wurtzite GaN with Sc on 45.8% of the cation sites (stress-free, one quasi-random Ga26Sc22N48 cell) was studied in r²SCAN+rVV10 (remark: this method missed its lab check), where its optical permittivity perpendicular to c equals 5.85 and its optical permittivity along c equals 6.05.
Within DFT-PBEsol, wurtzite AlN with Be on 25% of the cation sites and Ti on 25% of the cation sites (stress-free, one quasi-random Al24Be12Ti12N48 cell) (remark: the same calculation in r2SCAN+rVV10 missed its lab check) is found to have an optical permittivity perpendicular to c of 6.09 and an optical permittivity along c of 6.61.
wurtzite AlN with Gd on 16.7% of the cation sites ((0001) film at -3% biaxial strain, one quasi-random Al40Gd8N48 cell) was studied in DFT-PBEsol (remark: the same calculation in r2SCAN+rVV10 missed its lab check), where its optical permittivity perpendicular to c equals 5.29 and its optical permittivity along c equals 5.48.
Within DFT (LDA), wz-GaN with a cation-site Lu concentration of 33.3% ((0001) film at -2% biaxial strain, one quasi-random Ga32Lu16N48 cell) (remark: the same calculation in r2SCAN+rVV10 missed its lab check) is found to have an optical permittivity perpendicular to c of 6.20 and an optical permittivity along c of 6.36.
Within DFT-PBEsol, wurtzite-structure AlN containing 16.7 at.% magnesium and 16.7 at.% titanium relative to total cations ((0001) film at -2% biaxial strain, one quasi-random Al32Mg8Ti8N48 cell) (remark: the same calculation in r2SCAN+rVV10 missed its lab check) is found to have an optical permittivity perpendicular to c of 5.39 and an optical permittivity along c of 5.74.
Within DFT (r2SCAN), Se-doped wurtzite ZnO (4.17% anion substitution) (stress-free, Zn48O46Se2 cell) (remark: the same calculation in r2SCAN+rVV10 missed its lab check) is found to have an optical permittivity perpendicular to c of 4.49 and an optical permittivity along c of 4.63.
wurtzite-structure GaN containing 6.25 at.% magnesium and 2.08 at.% tungsten relative to total cations (stress-free, one quasi-random Ga44Mg3WN48 cell) was studied in r²SCAN+rVV10 (remark: this method missed its lab check), where its optical permittivity perpendicular to c equals 5.48 and its optical permittivity along c equals 5.69.
wz-GaN with a cation-site B concentration of 4.17% ((0001) film at +1% biaxial strain, one quasi-random Ga46B2N48 cell) was studied in DFT-PBEsol (remark: the same calculation in r2SCAN+rVV10 missed its lab check), where its optical permittivity perpendicular to c equals 5.93 and its optical permittivity along c equals 6.04.
Within hybrid DFT (HSE06), wz-Al0.67Sc0.33N with a cation-site In concentration of 12.5% (stress-free, one quasi-random Al26Sc16In6N48 cell) (remark: the same calculation in r2SCAN+rVV10 missed its lab check) is found to have an optical permittivity perpendicular to c of 4.95 and an optical permittivity along c of 5.19.
wz-Al0.67Sc0.33N with a cation-site B concentration of 16.7% (stress-free, one quasi-random Al24Sc16B8N48 cell) was studied in DFT (LDA) (remark: the same calculation in r2SCAN+rVV10 missed its lab check), where its optical permittivity perpendicular to c equals 5.79 and its optical permittivity along c equals 5.93.
Within DFT (r2SCAN), wurtzite Zn0.67Mg0.33O with Hf on 4.17% of the cation sites and compensating vacancies on 4.17% of the cation sites (stress-free, one quasi-random Zn28Mg16Hf2O48 cell) (remark: the same calculation in r2SCAN+rVV10 missed its lab check) is found to have an optical permittivity perpendicular to c of 3.55 and an optical permittivity along c of 3.65.
Within r²SCAN+rVV10, wurtzite AlN with Ca on 16.7% of the cation sites and Ti on 16.7% of the cation sites ((0001) film at +3% biaxial strain, one quasi-random Al32Ca8Ti8N48 cell) (remark: this method missed its lab check) is found to have an optical permittivity perpendicular to c of 5.24 and an optical permittivity along c of 5.45.
wurtzite AlN with B on 4.17% of the cation sites and Lu on 4.17% of the cation sites (stress-free, one quasi-random Al44B2Lu2N48 cell) was studied in DFT (r2SCAN) (remark: the same calculation in r2SCAN+rVV10 missed its lab check), where its optical permittivity perpendicular to c equals 4.34 and its optical permittivity along c equals 4.51.
Y-doped wurtzite AlN with Y on 8.33% of cation sites, filling adjacent (0001) planes one after another (stress-free, Al44Y4N48 cell) was studied in DFT-PBEsol (remark: the same calculation in r2SCAN+rVV10 missed its lab check), where its optical permittivity perpendicular to c equals 4.93 and its optical permittivity along c equals 5.02.
wurtzite ZnO with Be on 25% of the cation sites ((0001) film at -2% biaxial strain, one quasi-random Zn36Be12O48 cell) was studied in DFT-PBEsol (remark: the same calculation in r2SCAN+rVV10 missed its lab check), where its optical permittivity perpendicular to c equals 4.28 and its optical permittivity along c equals 4.45.
wurtzite GaN doped with Ge (12.5% of cation sites), charge-compensated by cation vacancies (4.17% of cation sites) (stress-free, one quasi-random Ga40Ge6N48 cell) was studied in DFT (LDA) (remark: the same calculation in r2SCAN+rVV10 missed its lab check), where its optical permittivity perpendicular to c equals 5.69 and its optical permittivity along c equals 5.86.
Within DFT-PBEsol, wz-ZnO with a cation-site Ca concentration of 8.33% ((0001) film at +2% biaxial strain, one quasi-random Zn44Ca4O48 cell) (remark: the same calculation in r2SCAN+rVV10 missed its lab check) is found to have an optical permittivity perpendicular to c of 4.91 and an optical permittivity along c of 4.93.
wurtzite AlN with Zn on 8.33% of the cation sites and Ta on 4.17% of the cation sites (stress-free, one quasi-random Al42Zn4Ta2N48 cell) was studied in DFT-PBEsol (remark: the same calculation in r2SCAN+rVV10 missed its lab check), where its optical permittivity perpendicular to c equals 4.91 and its optical permittivity along c equals 5.15.
wurtzite-structure AlN containing 16.7 at.% calcium and 16.7 at.% silicon relative to total cations ((0001) film at -3% biaxial strain, one quasi-random Al32Ca8Si8N48 cell) was studied in DFT (LDA) (remark: the same calculation in r2SCAN+rVV10 missed its lab check), where its optical permittivity perpendicular to c equals 4.79 and its optical permittivity along c equals 5.01.
Within DFT-PBEsol, wurtzite GaN doped with Zr (12.5% of cation sites), charge-compensated by cation vacancies (4.17% of cation sites) (stress-free, one quasi-random Ga40Zr6N48 cell) (remark: the same calculation in r2SCAN+rVV10 missed its lab check) is found to have an optical permittivity perpendicular to c of 6.21 and an optical permittivity along c of 6.38.
wurtzite GaN with Er on 50% of the cation sites (stress-free, one quasi-random Ga24Er24N48 cell) was studied in DFT (r2SCAN) (remark: the same calculation in r2SCAN+rVV10 missed its lab check), where its optical permittivity perpendicular to c equals 5.99 and its optical permittivity along c equals 6.14.
wurtzite-structure AlN containing 4.17 at.% lithium and 4.17 at.% phosphorus relative to total cations (stress-free, one quasi-random Al44Li2P2N48 cell) was studied in DFT (r2SCAN) (remark: the same calculation in r2SCAN+rVV10 missed its lab check), where its optical permittivity perpendicular to c equals 4.21 and its optical permittivity along c equals 4.39.
wurtzite GaN with In on 16.7% of the cation sites ((0001) film at 0% biaxial strain, one quasi-random Ga40In8N48 cell) was studied in DFT (LDA) (remark: the same calculation in r2SCAN+rVV10 missed its lab check), where its optical permittivity perpendicular to c equals 6.05 and its optical permittivity along c equals 6.24.
Within DFT (r2SCAN), wz-AlN with a cation-site La concentration of 16.7% ((0001) film at +2% biaxial strain, one quasi-random Al40La8N48 cell) (remark: the same calculation in r2SCAN+rVV10 missed its lab check) is found to have an optical permittivity perpendicular to c of 5.13 and an optical permittivity along c of 5.20.